Computed values

trigonal B6N3AsP2 (10-10) in P31m, No. 157, t_film = 8.7 Å
functional: LDA
electron affinity: 4.21 eV

KAuS in Cmcm, (100) surface, 12.5 Å film
functional: PBEsol
electron affinity: 2.57 eV

TaAs in I41md, (100) surface, 3.4 Å film
functional: PBE
electron affinity: 4.78 eV

cuprite Cu2O (111), t_film = 10.0 Å
functional: PBEsol
electron affinity: 4.44 eV
experiment: Cu2O (Pn-3m): electron affinity 3.1 eV (approximate value)

monoclinic Bi3SbSe3Te3 in Pm, No. 6, atomically thin sheet, 1L
functional: LDA
electron affinity: 4.96 eV

trigonal YOF (0001), t_film = 12.5 Å
functional: PBEsol
electron affinity: 1.79 eV

tetragonal TiSnPb2O6 (100) in I4/m, No. 87, t_film = 8.5 Å
functional: PBEsol
electron affinity: 4.23 eV

orthorhombic Li3PS2Se2 (110) in Fmm2, No. 42, t_film = 11.6 Å
functional: HSE06@PBE
remark: doubtful: the step to a band edge, which was taken from another method's bands, may not hold here
electron affinity: 3.37 eV

Li4SiGeO6 in Cm, (010) surface, 14.2 Å film
functional: HSE06@PBE
electron affinity: 1.39 eV

As2Se3, atomically thin sheet
functional: vdW-DF2
electron affinity: 4.53 eV

GaLiS2, slab model of the (11-20) surface, ~8 Å thick, indexed on the ordered crystal's axes, outermost S replaced by Se
functional: r²SCAN+rVV10
electron affinity: 3.89 eV

In4AlP2As3 in I-4m2, (100) surface, 8.4 Å film
functional: vdW-DF-cx
electron affinity: 3.88 eV